DFT results

* CoPd3Si4 in Pm, No. 6, P = 8 GPa: DFT-PBE lattice constant a 5.484 angstrom, b lattice parameter 3.274 angstrom, lattice parameter c 6.040 angstrom, ρ_calc 7.511 g cm⁻³, average nearest-neighbor distance 2.351 angstrom, avg. NN distance at the Pd site (10 neighbors) 2.622 angstrom
* GaB2N2P in P3m1, No. 156, P = 15 GPa: PET-OMat-S (machine-learned potential) volume 9 A^3/atom
* MnFePd3Pt3 in Amm2, No. 38: PET-OMat-S (machine-learned potential) modulus of rigidity (Hill average) 68.21 GPa, Hill Young's modulus EH 180.8 GPa
* KAlTe2 in I4/mcm, No. 140, (001) biaxial strain, ε = +1%: DFT-PBEsol lattice constant a 8.590 angstrom, lattice parameter c 6.882 angstrom, ρ_calc 4.202 g cm⁻³, average nearest-neighbor distance 2.851 angstrom, minimum distance from Al to its nearest neighbors 2.654 angstrom, longest Al bond length in the first coordination shell 2.654 angstrom
* MoSSe in P-6m2, No. 187, P = 3 GPa: PBE+D3(BJ) volumetric change -4.676 %
* zinc-blende SiGe in F-43m: optB86b-vdW volume 22 A^3/atom
* Eu2STe in P4/mmm, No. 123: PET-OMat-S (machine-learned potential) heat of formation -1.8 eV per atom
* SnSTe, two-dimensional structure: DFT-PBEsol average nearest-neighbor distance 2.710 angstrom, thickness t measured between outermost atomic centres 3.752 angstrom, lattice constant a 3.795 angstrom, b lattice parameter 6.704 angstrom, average Sn-site bond length (first coordination sphere) 2.616 angstrom